DFT results

crystal & space group & functional & mean atomic volume [Å³/atom] \\
\hline
SnVTe₄ & P2/m & PBE+D3(BJ) & 27 \\